Simulation summary

Q: What does r2SCAN+rVV10 give for S3SbSc(001) surface [P2_1/m]?
A: The E_vac − E_CBM (semilocal DFT) is 4.82 eV and the E_vac − E_VBM (semilocal DFT) is 5.71 eV.

Task: estimate the r2SCAN+U+rVV10 result for the (31-1) surface of Ca2Mn3O8 [C2/m] (remark: about 3.4 eV less on a face of like energy).
Answer: E_vac − E_CBM (semilocal DFT) 4.41 eV and E_vac − E_VBM (semilocal DFT) 6.45 eV

Q: What does r2SCAN+rVV10 give for AlKP2Rb2(010) surface [Ibam]?
A: The E_vac − E_CBM (semilocal DFT) is 0.45 eV and the E_vac − E_VBM (semilocal DFT) is 1.69 eV.

Q: What does r2SCAN+rVV10 give for Cd2HgSSe2(110) surface [Cmc2_1]?
A: The E_vac − E_CBM (semilocal DFT) is 5.16 eV and the E_vac − E_VBM (semilocal DFT) is 5.82 eV.

Task: estimate the r2SCAN+rVV10 result for BiErO3(10-10) surface [R3c] (remark: from the mean of two faces 0.4 eV apart; a learned potential puts a cut that couldn't be used 0.28 J/m² lower; 4f levels left out).
Answer: E_vac − E_CBM (semilocal DFT) 2.15 eV and E_vac − E_VBM (semilocal DFT) 5.63 eV

Q: What does r2SCAN+rVV10 give for CuAu-ordered GaSb0.5As0.5(100) surface [P-4m2] (remark: about 0.5 eV less on a face of like energy)?
A: The E_vac − E_CBM (semilocal DFT) is 4.33 eV and the E_vac − E_VBM (semilocal DFT) is 4.74 eV.

Task: estimate the r2SCAN+rVV10 result for the (10-14) surface of CaHfN2 [R-3m].
Answer: E_vac − E_CBM (semilocal DFT) 2.71 eV and E_vac − E_VBM (semilocal DFT) 3.54 eV

Q: What does r2SCAN+rVV10 give for yttrium sesquichloride(20-1) surface [C2/m]?
A: The E_vac − E_CBM (semilocal DFT) is 2.93 eV and the E_vac − E_VBM (semilocal DFT) is 3.76 eV.

Task: estimate the r2SCAN+rVV10 result for In2SnTe(110) surface [I-42d].
Answer: E_vac − E_CBM (semilocal DFT) 4.33 eV and E_vac − E_VBM (semilocal DFT) 4.63 eV

Q: What does r2SCAN+rVV10 give for calcium metasilicate-walstromite(001) surface?
A: The E_vac − E_CBM (semilocal DFT) is 1.05 eV and the E_vac − E_VBM (semilocal DFT) is 6.56 eV.

Task: estimate the r2SCAN+U+rVV10 result for CrGeLiO4(101) surface [Imma] (remark: about 0.4 eV more on a face of like energy).
Answer: E_vac − E_CBM (semilocal DFT) 2.45 eV and E_vac − E_VBM (semilocal DFT) 5.61 eV

Task: estimate the r2SCAN+rVV10 result for AgTbTe2(001) surface [P-42_1m] (remark: 4f levels left out).
Answer: E_vac − E_CBM (semilocal DFT) 3.95 eV and E_vac − E_VBM (semilocal DFT) 5.07 eV